Task: estimate the GGA-PBEsol result for Mg8Au3Sn2 (110) in No. 65 (7.6 Å film).
Answer: density of states within about 0.2 eV of the Fermi energy 0.491 states/eV per atom